DFT results

compound; space group; theory; incompressibility [GPa]; experiment
MnGeO4; Pmma; DFT-r2SCAN; 254; -
Sb2B9N9; P321; r²SCAN+rVV10; 99; -
TcMn2O6; P-31m; DFT-r2SCAN; 253; -
BiCs3Te3; P213; r²SCAN+rVV10; 9; -
RhNi3MnMg3; R-3m; DFT-r2SCAN; 116; -
Mn6VC3; P63mc; DFT-r2SCAN; 141; -
rhenium diboride (ReB2); R-3m; DFT-r2SCAN; 347; ReB2 (P63/mmc): bulk modulus = 334 GPa
Al12Mo; Im-3; DFT-r2SCAN; 96; -
ZnMn3N antiperovskite; -; DFT-r2SCAN; 132; -
ZnCo; P4/nmm; DFT-r2SCAN; 126; -
V3MgN4; P63/mmc; DFT-r2SCAN; 291; -
pseudowollastonite-type barium germanate; C2/c; DFT-r2SCAN; 63; -
ScCu2NaF8; I422; r²SCAN+U; 85; -
LiCuMnGeO4; I-4; r²SCAN+U; 99; -
AgPbSnSbTe4; Pmmm; DFT-r2SCAN; 48; -
Nb4C3N; R-3m; DFT-r2SCAN; 313; -